Calculated properties

Beryllium incorporated on the silicon sublattice in alpha-cristobalite SiO2 (1 in every 8 substituted) was studied in PBEsol, where its net spin moment of the cell equals 2 μB and its largest spin moment on one atom equals 0.393 μB.
Within r2SCAN+rVV10, a neutral vacant oxygen site (site 1 of 2) in CaBi2O6 (P42/mnm) (supercell of 36 atoms) is found to have a net spin moment of the cell of 0.000 μB and a largest spin moment on one atom of 0.000 μB.
Within optB88-vdW, a neutral Cu interstitial in MnS2O6F2 (P-3) (33-atom cell) is found to have a net spin moment of the cell of 14 μB and a largest spin moment on one atom of 4.499 μB.
Calcium incorporated on the potassium sublattice in CsK2ScP2O8 (P-3m1) (1 in every 4 substituted) was studied in DD-r2SCANH (remark: doubtful), where its net spin moment of the cell equals 1 μB.
Within PBEsol, P substituting for O (site 1 of 3) in InWO4F (C2/m) (1 in 16) is found to have a net spin moment of the cell of 1 μB and a largest spin moment on one atom of 0.436 μB.
Within PBEsol, iron incorporated on the nickel sublattice in CoNi2Sn4 (R-3m) (1 in every 8 substituted) (remark: doubtful) is found to have a net spin moment of the cell of 1.629 μB.
Oxygen incorporated on the nitrogen sublattice (next to 4 B) in AlBN2 (C222) (biaxially strained by +3% in the (110) plane ({100} in cubic notation), substituted fraction 1/16) was studied in WC (remark: doubtful), where its net spin moment of the cell equals 0.010 μB and its largest spin moment on one atom equals 0.000 μB.
Fe substituting for Cu in Cu2HgSiSe4 (Pmn21) (1 in 8) was studied in LDA (remark: doubtful: the moment doesn't fit the electron count, so bands are partly filled on this k-mesh), where its net spin moment of the cell equals 3.135 μB and its largest spin moment on one atom equals 2.721 μB.